{"formula": "elementary step Si3H8* → SiH3SiH2SiH2* + H* on the Si termination of tetragonal WSi2(112) at 14.5 nm⁻² F precoverage", "case": "1.24 nm² cell", "xc": "r2SCAN+rVV10//rev-vdW-DF2", "remark": "the same calculation in rev-vdW-DF2 missed its lab check on clean surfaces' barriers; the surface itself rearranges; the layer rearranges into a lower form than its reference; the layer has a lower arrangement that the search missed; counts from the reactant's rearranged layer; the top may be too high, as its layer is in a higher form than the reactant's; may include a further rebuilding of the surface", "intrinsic activation energy of the surface step, from the adsorbed reactant [eV]": 1.64}
{"formula": "wurtzite GaN", "sg": "P63mc", "case": "Fe on Ga's site next to Sc on Ga's site, charge 0, spin 5/2, about C1 symmetry, nucleus: Ga with 4 N at 1.94 to 1.95 Å, 3.21 Å from the atom with the most spin", "xc": "r2SCAN on HSE06 geometries", "remark": "the isotropic part lacks core polarization; in a test radical the isotropic part was over 25% off the all-electron value", "gallium-69 contact hyperfine constant [MHz]": 8.27, "⁶⁹Ga anisotropic hyperfine parameter b (A∥ = a + 2b) [MHz]": 1.08}
{"formula": "bilayer of SnSSe (S-Sn-Se from the bottom) on SnSSe (Se-Sn-S from the bottom) sliding from AcB CaB to AcB AbC stacking", "case": "sites lettered from the bottom, anions in capitals", "xc": "DFT-LDA", "remark": "the same calculation in r2SCAN+rVV10 missed its lab check", "shear domain wall width (Frenkel-Kontorova model) [nm]": 2.92}
{"formula": "w-aluminum nitride", "case": "Os_{Al}, charge +3, spin 1, about C3v symmetry, nucleus: Al with 4 N at 1.86 to 2.01 Å, 3.23 Å from the atom with the most spin, mean of 3 alike", "xc": "HSE06 hybrid DFT", "remark": "the isotropic part lacks core polarization", "²⁷Al Fermi contact coupling A_iso [MHz]": 2.13, "b(²⁷Al) = (A∥ − A_iso)/2 [MHz]": 1.66}